PBE predicts that a (112̄0)-oriented surface of ScLaH₄ (#166) (7.3 Å film) has a calculated band-gap energy of 0.00 eV.
PET-OMAD-S (machine-learned potential) predicts that the (11-20) surface of WC-type NbN (P-6m2) (4.4 Å film) has a surface energy γ of 2.85 J/m^2.
optB86b-vdW gives TiNiGeV (#31) an electronic density of states near the Fermi level (within about 0.2 eV) of 1.060 states/eV per atom.
MACE-MPA-0 (machine-learned potential) predicts that InAlO3 (Cm) has a Hill-averaged shear modulus G_H of 39.03 GPa, a polycrystalline Young's modulus (Hill) of 102.1 GPa, a frequency of the highest optical mode at Γ in the computed cell of 690.5 cm⁻¹, a ν_H of 0.308, a longitudinal wave speed c_L in a polycrystal of 5.133 km/s and a transverse acoustic velocity v_T in polycrystalline form of 2.702 km/s.
PET-OMAD-S (machine-learned potential) predicts that Y2Al3In3N8 (Cmm2) has a ΔE_f of -0.86 eV per atom.
PBEsol predicts that LiSbTe₂ (#164) has a ΔE_f of -0.44 eV per atom.
r2SCAN predicts that a (112̄0)-oriented surface of VZrC₂ (#166) (6.2 Å film) has a mean nearest-neighbour (NN) spacing of 1.997 angstrom, a z_max − z_min of the slab's atomic positions of 4.800 angstrom and a shortest interatomic distance of 1.902 angstrom.
PBE+D3(BJ) gives a (100)-oriented surface of In₂NAs (#31) (7.8 Å film) (remark: doubtful: it includes the strain energy of another functional's geometry) a surface energy γ of 0.55 J/m^2.
PBEsol predicts that ordered In₀.₅Ga₀.₅Sb (#156) has a compression modulus of 46 GPa.
rev-vdW-DF2 predicts that ZrPtS2Se2 (Pm) has a ΔE_f of -0.91 eV per atom.
PBE gives the (010) surface of Sb2SeTe2 (Cm) (8.4 Å film) a VBM depth below vacuum of 4.93 eV.
PBEsol predicts that a (110)-oriented surface of Pb₃CdRh₂ (#42) (10.0 Å film) (remark: doubtful: it includes the strain energy of another functional's geometry) has a surface energy γ of 0.96 J/m^2.
LDA gives P substituting for Si (next to 1 Ge and 3 Si) in GeSi3 (P2/m) (1 in 24) (remark: doubtful: it includes the strain energy of another functional's geometry) a substitution energy of 0.17 eV.
r2SCAN gives As substituting for Si in VSi2 (P3112) (1 in 18) an electronic density of states near the Fermi level (within about 0.4 eV) of 0.441 states/eV per atom.
LDA predicts that selenium-site phosphorus (next to 3 Ti) in a sheet of Ti₂TaSe₆ (16.7% P) has an electronic density of states near the Fermi level (within about 0.4 eV) of 0.293 states/eV per atom.
WC gives a two-dimensional (2D) nanosheet of ordered In₀.₅Ga₀.₅S (remark: doubtful) a VBM depth below vacuum of 6.59 eV.
r2SCAN gives the (100) surface of FeB-type HfSi (Pnma) (6.8 Å film) a workfunction of 2.78 eV.
r2SCAN+rVV10 predicts that tellurium-site phosphorus (next to 3 W) in ordered W₀.₅Mo₀.₅Te₂ (#187) (1 in 16) (remark: doubtful: the moment doesn't fit the electron count, so bands are partly filled on this k-mesh) has a M_tot per cell of 0.778 μ_B and a largest on-site spin moment of 0.149 μ_B.
HSE06@PBE gives a (001)-oriented surface of potassium fluoride (#225) (8.1 Å film) an electron affinity (EA) of 0.71 eV.
PBE predicts that the (11-20) surface of L11 PtCu (R-3m) (9.6 Å film) has a workfunction of 4.85 eV.
PBE gives a (101)-oriented surface of ordered Hf₀.₅Zr₀.₅N (#141) (8.1 Å film) a workfunction of 2.54 eV.
r2SCAN predicts that selenium-site tellurium (site 2 of 7) in Pt₃TiSSe₇ (#6) (1 in 14) (remark: doubtful: it includes the strain energy of another functional's geometry) has a substitution energy of 0.28 eV.
PBE gives antimony-site silicon in GaAlSbBi (#160) (1 in 7) an a of 4.425 angstrom, a lattice parameter c of 21.83 angstrom, an avg. dopant–NN distance (4 neighbors) of 2.475 angstrom and a relative variation of the volume per atom of -2.579 %.
PET-OMat-S (machine-learned potential) gives Cu substituting for Ni (7-fold site) in CaNi4PbSi2 (P-6m2) (1 in 16) a substitution energy of 0.55 eV.